Calculated properties

| Crystal | Symmetry | System | Functional | Result |
|---|---|---|---|---|
| Mo4SiSe8 | F-43m, #216 | neutral Mo vacancy, under molybdenum-rich conditions | r²SCAN+rVV10 | defect formation enthalpy ΔHf 1.6 eV |
| PdTi11O24 | C222, #21 | - | HSE | D_calc 4.14 g/cm³; energy above the lowest-energy combination of other phases 38 meV atom⁻¹ |